- an As vacancy near the interface of Al2O3 on In-terminated InAs(001), 8.2 Å into the InAs from interface 2, the lower cation-terminated (001) face of InAs against Al2O3, at a site bonded to 4 In: HSE06 (remark: one site in one model; this method missed its lab check) Fermi contact coupling of 115In at the atom carrying the most spin, charge state +2 1483.1 MHz
- P vacancy near the HfO₂/In-terminated InP(001) interface, 2.0 Å into the InP from interface 2, the lower cation-terminated (001) face of InP against HfO2, at a site bonded to 4 In: HSE06 (remark: one site in one model; this method missed its lab check) Fermi contact coupling of 115In at the atom carrying the most spin, charge state -2 5717.0 MHz
- In_P close to the Al₂O₃–InP(001) interface, InP In-terminated, 7.8 Å into the InP from interface 2, the lower cation-terminated (001) face of InP against Al2O3, at a site bonded to 4 In: HSE06 (remark: one site in one model; this method missed its lab check) Fermi contact coupling of 115In at the atom carrying the most spin, charge state +1 -187.4 MHz